Simulation summary

r2SCAN gives AuRh₂Ti₃ (space group P4/mmm, no. 123) an occupation n_3d per Ti atom of 2.8, an E_F-referenced center of mass of the occupied Ti 3d partial DOS of -2.28 eV, an occupation n_4d per Rh atom of 8.3, an E_F-referenced center of mass of the occupied Rh 4d partial DOS of -3.48 eV, an occupation n_5d per Au atom of 9.6 and an E_F-referenced center of mass of the occupied Au 5d partial DOS of -5.33 eV. r2SCAN gives ZnRhScY (space group F4̄3m, no. 216) a CIELAB lightness of 67, a CIE 1976 a* coordinate of 4, a CIELAB yellow-blue coordinate b* of -3 and a chroma C* of 5. r2SCAN predicts that Al₂CuAsSe₂ (space group I4̄m2, no. 119) has a compression modulus of 73 GPa. r2SCAN+U gives CrVO4-type titanium(III) phosphate (space group Cmcm, no. 63) a formation energy of -2.88 eV/atom. r2SCAN gives Mg3Pt2In (space group Cmmm) an imaginary part of the dielectric constant due to interband transitions at 3 eV of 9.5 and an imaginary part of the dielectric constant due to interband transitions at 5 eV of 5.6. r2SCAN predicts that Rh₅TiAs (space group P4/mmm, no. 123) has a plasma frequency ω_p of 4.71 eV, a root mean square (RMS) electron velocity on the Fermi surface of 4.74 ×10⁵ m/s, a resistivity–mean free path product (ρλ) of 11.3 ×10⁻¹⁶ Ω m², a minimum unscreened plasma frequency of 4.43 eV, a maximum plasma frequency of 5.23 eV and a product of resistivity and electron mean free path along the most favourable axis of 8.97 ×10⁻¹⁶ Ω m². r2SCAN+rVV10 gives Ge₃BrCl₅ (space group C2/m, no. 12) a nearest-neighbour bond length d(Ge–Cl) of 2.32 Å and a nearest-neighbour bond length d(Ge–Br) of 2.68 Å. HSE06 predicts that MnCd₂Br₆ (space group P3̄1m, no. 162) has a computed electronic band gap of 3.85 eV.